DFT results

When [Sn(NH₂OH)(H₂O)₅]²⁺ in aqueous solution (distorted pentagonal pyramidal, singlet, ligand bound by 1 O on N, protonated at amine N; ligand, in any protonation state: hydroxylamine) is calculated with B3LYP-D4/C-PCM with no outer waters, the bond length from Sn to the ligand's O on N is 2.174 Å, the shortest bond distance between tin and an aqua ligand is 2.490 Å and the maximum Sn–O(water) bond length is 2.801 Å.